DFT results

DFT-PBE gives cubic Cr$_{6}$GeSe [Pm$\bar{3}$, cubic] a bulk modulus of 224 GPa.
DFT-r2SCAN gives rhombohedral O$_{4}$ScU [R$\bar{3}$m, rhombohedral] a net magnetic moment of 0.00 μB per atom.
r²SCAN+rVV10 predicts that tetragonal I$_{2}$SV$_{2}$ [I4mm, tetragonal] has a density of 4.82 g/cm³, an energy above competing phases of 285 meV/atom and a cohesive energy of 3.93 eV/atom.
r²SCAN+rVV10 gives rhombohedral BrCl$_{3}$Cu$_{3}$Li [R3m, rhombohedral] a volume of 19.9 Å³ per atom.
DFT-r2SCAN gives VCrH2 [C2/m] a shear modulus of 63 GPa and a Young's modulus of 155 GPa.
DFT-HSE06 gives La2SeI4 [C2/m] a theoretical least direct gap of 2.14 eV.
DFT-r2SCAN gives hexagonal H$_{4}$Ni$_{2}$Th [P6/mmm, hexagonal] (remark: the magnetic order is undecided) a net magnetic moment of 0.09 μB per atom.
DFT-HSE06 predicts that tetragonal O$_{4}$RbRe [I4$_{1}$/a, tetragonal] has a theoretical band gap of 5.80 eV.
r²SCAN+rVV10 gives hexagonal OSeSrZn [P6$_{3}$mc, hexagonal] a formation energy of -2.02 eV per atom.
DFT-r2SCAN predicts that hexagonal CoSi$_{3}$Th$_{2}$ [P6/mmm, hexagonal] has a net magnetic moment of 0.00 μB per atom.
rev-vdW-DF2 predicts that rhombohedral BrTl [R3m, rhombohedral] has a net magnetic moment of 0.00 μB per atom.
DFT-r2SCAN predicts that orthorhombic F$_{4}$GaRb [Pmmn, orthorhombic] has a density of 4.37 g/cm³, an energy above competing phases of -19 meV/atom and a cohesive energy of 4.21 eV/atom.